## ZrGeO₄ in I4₁/amd
rigid-ion Morse (force field) results
bulk modulus: 234 GPa
experiment: ZrGeO4 (I41/a): bulk modulus 238 GPa

## Pd₂Au₅Ag₂ in C2/m
PET-OMAD-S (machine-learned potential) results
bulk modulus: 156 GPa